Calculated properties

compound, symmetry, method, remark, result
Cl, P2_1/c, r²SCAN+D3(BJ), -, calculated lowest direct band-gap energy E_dir 2.568 eV
NiCuZnAl, P4mm, DFT-r2SCAN, -, ρλ perpendicular to the c-axis 7.750 10⁻¹⁶ Ω m²; (ρλ)_c 8.161 10⁻¹⁶ Ω m²
CaPt2GaGe, I4mm, r²SCAN+D3(BJ), -, density of states N(E) averaged over approximately EF ± 0.2 eV 0.482 states/eV per atom
Ag2CS3, P2_1/m, r²SCAN+D4, -, volume 20.2 Å^3/atom
AlSc2In, Pmmm, DFT-HSE06, without LO-TO splitting, highest optical phonon frequency at Γ 263 1/cm
VMo2NbC4, Cmmm, DFT-HSE06, -, calculated energy band gap 0.00 eV
HfMoN2, P312, PET-OMat-S (machine-learned potential), -, lowest zone-center optical phonon frequency (negative if imaginary) 94.35 1/cm
Al3Ga2As5, Imm2, DFT-HSE06, -, calculated lowest direct band-gap energy E_dir 2.130 eV